At the B2GP-PLYP-D3(BJ)//ωB97X-D3(BJ) level, the gas-phase electron-impact dissociative ionization Mo(C<sub>2</sub>H<sub>4</sub>)(CO)<sub>4</sub> + e⁻ → CO⁺ + Mo(C<sub>2</sub>H<sub>4</sub>)(CO)<sub>3</sub> + 2e⁻ (remark: not checked against measurements) shows a thermochemical threshold energy at 0 K of 15.71 eV.
At the r²SCAN-D4//ωB97X-D3(BJ) level, the gas-phase electron-impact dissociative ionization AuCl(N<sub>2</sub>) + e⁻ → N<sub>2</sub>⁺ + AuCl + 2e⁻ (remark: not checked against measurements) shows a thermochemical threshold energy at 0 K of 17.04 eV.
According to r²SCAN-D4//ωB97X-D3(BJ), the gas-phase dissociative electron attachment e⁻ + PMe2(NHMe) → PMe2⁻ + NHMe (remark: not checked against measurements) has a thermochemical threshold energy at 0 K of 2.43 eV.
At the PBE0-D3(BJ)//ωB97X-D3(BJ) level, electron attachment to an isolated ZrF<sub>3</sub>(NH<sub>2</sub>) molecule with dissociation into neutral ZrF<sub>3</sub> and the NH<sub>2</sub>⁻ anion (remark: not checked against measurements) shows a thermochemical threshold energy at 0 K of 3.71 eV.
At the B2GP-PLYP-D3(BJ)//ωB97X-D3(BJ) level, the gas-phase dissociative electron attachment e⁻ + Te(iPr) → Te⁻ + iPr (remark: not checked against measurements; a structure keeps a stray imaginary mode) shows a thermochemical threshold energy at 0 K of 0.21 eV.
At the CCSD(T)//ωB97X-D3(BJ) level, the gas-phase DEA reaction SbH<sub>2</sub>F + e⁻ → SbHF + H⁻ (remark: not checked against measurements) shows a thermochemical threshold energy at 0 K of 2.02 eV.
According to B2GP-PLYP-D3(BJ)//ωB97X-D3(BJ), the gas-phase dissociative ionization e⁻ + Mg(EtCp) → Mg + EtCp⁺ + 2 e⁻ (remark: not checked against measurements; a ground state's spin is unsure) has a thermochemical threshold energy at 0 K of 9.70 eV.
At the ωB97M-V//ωB97X-D3(BJ) level, Al(NH2)2⁺ formation from gas-phase AlCl(NH2)2 (e⁻ + AlCl(NH2)2 → Al(NH2)2⁺ + Cl + 2e⁻) (remark: not checked against measurements) shows a thermochemical threshold energy at 0 K of 11.83 eV.
At the r²SCAN-D4//ωB97X-D3(BJ) level, the gas-phase ion-pair dissociation e⁻ + AsOF<sub>2</sub> → AsOF⁺ + F⁻ + e⁻ (remark: not checked against measurements) shows a thermochemical threshold energy at 0 K of 10.61 eV.
At the ωB97M-V//ωB97X-D3(BJ) level, the gas-phase dissociative electron attachment e⁻ + toluene → CH2Ph⁻ + H (remark: not checked against measurements) shows a thermochemical threshold energy at 0 K of 2.96 eV.
According to r²SCAN-D4//ωB97X-D3(BJ), the gas-phase DI channel e⁻ + TiFCl → 2e⁻ + TiCl⁺ + F (remark: not checked against measurements) has a thermochemical threshold energy at 0 K of 13.58 eV.
At the PBE0-D3(BJ)//ωB97X-D3(BJ) level, MnBr⁻ formation by electron attachment to gas-phase MnOBr with loss of a neutral oxygen atom (remark: not checked against measurements) shows a thermochemical threshold energy at 0 K of 2.65 eV.
According to r²SCAN-D4//ωB97X-D3(BJ), the gas-phase ion-pair formation e⁻ + MoCl5 → MoCl4⁺ + Cl⁻ + e⁻ (remark: not checked against measurements) has a thermochemical threshold energy at 0 K of 7.12 eV.
According to ωB97M-V//ωB97X-D3(BJ), the gas-phase dissociative electron attachment e⁻ + Bi(OtBu) → Bi + OtBu⁻ (remark: not checked against measurements) has a thermochemical threshold energy at 0 K of 0.54 eV.
At the B2GP-PLYP-D3(BJ)//ωB97X-D3(BJ) level, the gas-phase ion-pair formation e⁻ + BCl2(acac) → BCl2⁺ + acac⁻ + e⁻ (acac: acetylacetonato) (remark: not checked against measurements) shows a thermochemical threshold energy at 0 K of 10.28 eV.
At the ωB97M-V//ωB97X-D3(BJ) level, the gas-phase ion-pair formation e⁻ + Si(OH) → Si⁺ + OH⁻ + e⁻ (remark: not checked against measurements) shows a thermochemical threshold energy at 0 K of 11.29 eV.